Formula & Space group & Theory & Total magnetic moment per atom [Bohr magnetons per atom] \\
\hline
orthorhombic IrYB2 & Amm2 & DFT (r2SCAN) & 0.00 \\
orthorhombic Th3Co2N5 & Immm & r2SCAN+rVV10 & 0.00 \\